compound; symmetry; theory; average bond length from W to its 5 closest atoms [angstrom]
WMoRh₂O₁₀; Pmm2, orthorhombic; r2SCAN; 1.903
MoWSe6; Amm2; r²SCAN+rVV10; 2.465